DFT results

LaCdPSe (R-3m), on the lattice of LaCdPS | PBEsol | polycrystalline shear modulus in the Voigt-Reuss-Hill approximation: 27.11 GPa | Young's modulus (Voigt–Reuss–Hill average): 72.59 GPa | C$_{11}$: 110.6 GPa | C$_{12}$: 61.31 GPa | C$_{13}$: 58.10 GPa
Al$_3$B$_2$As$_5$ (Imm2) | PET-OMAD-S (machine-learned potential) | polycrystalline shear modulus in the Voigt-Reuss-Hill approximation: 50.91 GPa | Young's modulus (Voigt–Reuss–Hill average): 127.5 GPa | Poisson's ratio ν$_H$ in the Hill approximation: 0.252 | estimated Vickers hardness (empirical correlation): 7.687 GPa | v$_L$ (polycrystal): 6.046 km/s | transverse sound velocity v$_t$ of the polycrystalline aggregate: 3.480 km/s
Au$_7$W (Fm$\bar{3}$m) | PET-OMat-S (machine-learned potential) | polycrystalline shear modulus in the Voigt-Reuss-Hill approximation: 17.19 GPa | Young's modulus (Voigt–Reuss–Hill average): 49.68 GPa | C$_{11}$: 168.1 GPa | C$_{12}$: 142.8 GPa | C$_{44}$: 21.12 GPa | Poisson's ratio ν$_H$ in the Hill approximation: 0.445
Ni$_4$Ir$_5$ (I4/mmm) | SevenNet-l3i5 (machine-learned potential) | polycrystalline shear modulus in the Voigt-Reuss-Hill approximation: 104.1 GPa | Young's modulus (Voigt–Reuss–Hill average): 274.0 GPa | C$_{11}$: 410.3 GPa | C$_{12}$: 130.6 GPa | C$_{13}$: 205.8 GPa | C$_{33}$: 329.1 GPa
Ti$_5$GeSi$_2$ (I4/mcm) | SevenNet-0 (machine-learned potential) | polycrystalline shear modulus in the Voigt-Reuss-Hill approximation: 54.84 GPa | Young's modulus (Voigt–Reuss–Hill average): 145.3 GPa | C$_{11}$: 230.2 GPa | C$_{12}$: 92.84 GPa | C$_{13}$: 109.2 GPa | C$_{33}$: 168.3 GPa
Ag$_3$Mg$_2$Ba (P4/mmm) | PET-OMat-S (machine-learned potential) | polycrystalline shear modulus in the Voigt-Reuss-Hill approximation: 16.98 GPa | Young's modulus (Voigt–Reuss–Hill average): 45.01 GPa | C$_{11}$: 48.57 GPa | C$_{12}$: 36.57 GPa | C$_{13}$: 35.30 GPa | C$_{33}$: 85.33 GPa
ZnMg$_3$Se$_2$Te$_2$ (Pmm2) | PET-OMAD-S (machine-learned potential) | polycrystalline shear modulus in the Voigt-Reuss-Hill approximation: 14.24 GPa | Young's modulus (Voigt–Reuss–Hill average): 38.40 GPa | Poisson's ratio ν$_H$ in the Hill approximation: 0.348 | v$_L$ (polycrystal): 3.900 km/s | transverse sound velocity v$_t$ of the polycrystalline aggregate: 1.880 km/s | elastic Debye temperature θ$_D$: 206.2 K
orthorhombic SnSe (Pnma) | LDA | polycrystalline shear modulus in the Voigt-Reuss-Hill approximation: 22.86 GPa | Young's modulus (Voigt–Reuss–Hill average): 57.78 GPa | Poisson's ratio ν$_H$ in the Hill approximation: 0.264 [observed: shear modulus = 16 GPa (α), Young's modulus = 26.4 GPa (ultrasonic pulse echo), Poisson's ratio = 0.22 (α)]
Al$_9$NiMoTa (R3) | EAM (force field) (remark: doubtful: it relaxed to a cell whose proportions differ from the given one's by over 8%) | polycrystalline shear modulus in the Voigt-Reuss-Hill approximation: 25.66 GPa | Young's modulus (Voigt–Reuss–Hill average): 68.45 GPa | C$_{11}$: 122.9 GPa | C$_{12}$: 68.08 GPa | C$_{13}$: 36.16 GPa | C$_{33}$: 101.8 GPa
In$_2$Fe$_3$B$_2$ (Cmmm) | MACE-MPA-0 (machine-learned potential) | polycrystalline shear modulus in the Voigt-Reuss-Hill approximation: 66.46 GPa | Young's modulus (Voigt–Reuss–Hill average): 168.5 GPa | Poisson's ratio ν$_H$ in the Hill approximation: 0.268 | v$_L$ (polycrystal): 5.067 km/s | transverse sound velocity v$_t$ of the polycrystalline aggregate: 2.854 km/s | elastic Debye temperature θ$_D$: 410.9 K
Sc4C2SbAs (P-6m2) | PET-MAD-S 1.6 (machine-learned potential) | polycrystalline shear modulus in the Voigt-Reuss-Hill approximation: 55.64 GPa | Young's modulus (Voigt–Reuss–Hill average): 139.5 GPa | C$_{11}$: 149.3 GPa | C$_{12}$: 71.35 GPa | C$_{13}$: 52.90 GPa | C$_{33}$: 198.9 GPa
Sn$_3$Cd$_2$O$_8$ (C2/m) | SevenNet-l3i5 (machine-learned potential) | polycrystalline shear modulus in the Voigt-Reuss-Hill approximation: 32.46 GPa | Young's modulus (Voigt–Reuss–Hill average): 87.87 GPa | Poisson's ratio ν$_H$ in the Hill approximation: 0.353 | v$_L$ (polycrystal): 4.748 km/s | transverse sound velocity v$_t$ of the polycrystalline aggregate: 2.261 km/s | elastic Debye temperature θ$_D$: 312.2 K